Within r²SCAN-D4/SMD//B3LYP-D4 with no outer waters and a literature proton hydration energy, the aqueous equilibrium [MoO2(HPO4)(OH)(H2O)2]⁻ ⇌ [MoO2(PO4)(OH)(H2O)]²⁻ + H2O + H⁺ (ligand, in any protonation state: phosphate) (remark: the same calculation in ωB97M-V/SMD missed its lab check; the method's mean absolute error on like measurements is 4.0 log units) is found to have an acid dissociation constant (pKa) at 25 °C of 5.0. The etch step (*Ge)2(*GeH)SiF + HF(g) → (*Ge)(*GeH)SiF2 + *GeH (HF breaking the Si-Ge back bond; Ge in place of three of the site's Si neighbours) on Si(100)-(2×1) surface with every surface dimer terminated by one H per atom (1.18 nm² supercell) was studied in HSE06-D3(BJ)//r²SCAN+rVV10 (remark: not checked against measurements), where its reactant adsorption energy before reaction (negative means binding) equals -0.31 eV and its ΔE_rxn (separated reactants → product) equals -0.53 eV.